Calculated properties

[r2SCAN+rVV10 with HSE06 band edges] KLaS2 (R-3m), S vacancy (remark: further charges may be stable): emission FWHM at 300 K for hole capture in charge state +1 = 0.45 eV
[r2SCAN] GaCoFeTi (F4̄3m), (110) facet, GaCoFeTi termination above GaCoFeTi: isotropic surface stress f (tensile positive) = 3.0 N/m
[HSE06] CuMgVO4 (Cmcm), (111) surface, ending in half a plane of MgO2 over Cu, from the bulk band edges: CBM depth below vacuum = 3.81 eV
[r2SCAN+rVV10 with HSE06 band edges] SrSn₂Cl₆·5H₂O (C2/c), Er at the Sn position, at the chemical potentials of the host's decomposition phases: defect formation energy E^f for a mid-gap Fermi level = 1.93 eV
[r2SCAN] gold, (111) facet, Au termination above Au: Au surface-atom displacement along the outward normal, referenced to the slab center = 0.04 Å
[HSE06] HfO2 (Pca21), interstitial K (remark: further charges may be stable): zero-phonon line for hole capture in charge state 0 = 4.77 eV, reorganisation energy λ for hole capture by a centre of charge 0 = 1.31 eV, mean phonon energy of the q → q + 1 hole-capture transition with q = 0 = 57 meV, lower-bound estimate of the Huang–Rhys parameter S for hole trapping in charge state 0 = 23.1, classical barrier height Eb for nonradiative h⁺ capture at q = 0 = 2.28 eV, luminescence band maximum for radiative capture of a hole by the defect with charge 0 = 3.46 eV
[r2SCAN] Nb3Te0.75Pb0.25 (Pm-3n), random alloy: heat of mixing = -23.7 meV/atom, regular-solution interaction parameter = -0.506 eV per shared site, net spin magnetic moment per atom = 0.00 Bohr magnetons per atom, theoretical density = 9.58 g/cc, relative volume deviation from Vegard's law = -0.2 %
[HSE06] magnesium heptaboride (Imma), Si at the B position, 8h site at (0, 0.14, 0.38) (remark: further charges may be stable): donor level (+1/0) above Ev = 2.15 eV, donor level (+1/0) below Ec = 0.01 eV
[r2SCAN+rVV10] CdTe₀.₂₅S₀.₇₅ (P6₃mc), substitutionally disordered alloy: V/N = 27.1 Å^3/atom
[r2SCAN] IrRhZr₄ (I422), (211) facet, Rh termination above Zr and, on the other side, Ir termination above Zr: averaged surface energy E_surf = 1.82 J/m^2, mean tensile surface stress averaged over in-plane directions = 1.8 N/m
[r2SCAN with HSE06 band edges] tetragonal chalcocite (cuprous sulfide), As at the S position, at the defect's most favorable μ limit (remark: further charges may be stable): formation energy E_f of the defect with charge -1 for a Fermi level at the top of the valence band = 1.67 eV
[HSE06] YRbCs₂F₆ (Fm3̄m), (210) facet, F termination above 2 Cs, from the bulk band edges: CBM depth below vacuum = 0.15 eV
[PBE0] HfZrO4 (Pc), Si on Hf's site next to Ta on Hf's site, an ordered alloy (remark: some electrons of Si_Hf–Ta_Hf(-2) may be the host's own): double acceptor level (−1/−2) above Ev = 5.51 eV
[r2SCAN+rVV10 with HSE06 band edges] As₂Se₂S (C2/m), S vacancy, at the defect's most favorable μ limit (remark: further charges may be stable; From another starting structure this defect rearranged the whole cell, so a lower form exists, its energies are upper limits, and its levels may be wrong): defect formation energy E^f for a mid-gap Fermi level = 0.66 eV
[r2SCAN+rVV10 with HSE06 band edges] C₂₂H₈F₈ (P1̄), S at the F position, 2i Wyckoff site with reduced coordinates (0.49, 0.99, 0.35): acceptor level (0/−1) above Ev = 1.74 eV, acceptor level (0/−1) below Ec = 1.69 eV
[r2SCAN+U] Cu₀.₀₆₂Ni₀.₉₃₈O (Fm3̄m), substitutionally disordered alloy: ⟨dNN(Ni–O)⟩ = 2.09 Å, ⟨dNN(Cu–O)⟩ = 2.11 Å